First-principles data

Mg3Nb2O8 (Cmce) was studied in DFT-HSE06, where its electronic permittivity equals 3.30, its refractive index equals 1.82, its birefringence equals 0.012, its reflectance below the gap equals 0.084 and its electronic polarisability equals 16.1 Å³ per formula unit. O7ReY3 (C222_1) was studied in r2SCAN and HSE06, where its electronic permittivity equals 4.34, its ionic permittivity equals 15.4, its refractive index equals 2.08, its birefringence equals 0.023, its reflectance below the gap equals 0.123 and its electronic polarisability equals 18.2 Å³ per formula unit. half-Heusler PtSbSc was studied in DFT-r2SCAN, where its electronic permittivity equals 16.0, its ionic permittivity equals 2.69, its refractive index equals 4.00, its birefringence equals 0.000, its reflectance below the gap equals 0.360 and its electronic polarisability equals 12.7 Å³ per formula unit. CrFeO6Y2 (P2_1/c) was studied in r2SCAN+U and HSE06, where its electronic permittivity equals 4.81, its ionic permittivity equals 15.1, its refractive index equals 2.19, its birefringence equals 0.047, its reflectance below the gap equals 0.140 and its electronic polarisability equals 14.9 Å³ per formula unit. InRuO4 (P21/c) was studied in r2SCAN and HSE06, where its electronic permittivity equals 7.61, its ionic permittivity equals 20.2, its refractive index equals 2.76, its birefringence equals 0.341, its reflectance below the gap equals 0.219 and its electronic polarisability equals 11.5 Å³ per formula unit. Within DFT-r2SCAN, olivine-type Mg2S4Si is found to have an electronic permittivity of 4.61, an ionic permittivity of 4.42, a refractive index of 2.15, a birefringence of 0.095, a reflectance below the gap of 0.133 and an electronic polarisability of 18.3 Å³ per formula unit. Within r2SCAN and r2SCAN+rVV10, Bi4S9Sb2 (C2/c) is found to have an electronic permittivity of 10.0, an ionic permittivity of 23.6, a refractive index of 3.17, a birefringence of 0.221, a reflectance below the gap of 0.270 and an electronic polarisability of 74.5 Å³ per formula unit. Within DFT-HSE06, GaTa2F11 (Ibam) is found to have an electronic permittivity of 2.27, a refractive index of 1.51, a birefringence of 0.035, a reflectance below the gap of 0.041 and an electronic polarisability of 16.8 Å³ per formula unit. Within DFT-HSE06, Ca6CoN5 (P6_3/mcm) is found to have an electronic permittivity of 5.14, a refractive index of 2.27, a birefringence of 0.218, a reflectance below the gap of 0.150 and an electronic polarisability of 28.1 Å³ per formula unit. CaO4S (P6_222) was studied in DFT-r2SCAN, where its electronic permittivity equals 2.34, its ionic permittivity equals 3.61, its refractive index equals 1.53, its birefringence equals 0.066, its reflectance below the gap equals 0.044 and its electronic polarisability equals 6.52 Å³ per formula unit. As measured, it has a refractive index of 1.505 (soluble anhydrite). As measured, CaO4S (anhydrite, Cmcm) has an electronic permittivity of 2.5 (polycrystal, optical frequencies) and a size of the birefringence of 0.044 (single crystal, average value for the natural mineral). GeAs4Se8 (F-43m) was studied in r2SCAN and r2SCAN+rVV10, where its electronic permittivity equals 13.8, its ionic permittivity equals 15.6, its refractive index equals 3.72, its birefringence equals 0.000, its reflectance below the gap equals 0.332 and its electronic polarisability equals 63.9 Å³ per formula unit. As3LaMg3 (P6_3/mmc) was studied in DFT-HSE06, where its electronic permittivity equals 8.82, its refractive index equals 2.97, its birefringence equals 0.066, its reflectance below the gap equals 0.246 and its electronic polarisability equals 30.5 Å³ per formula unit.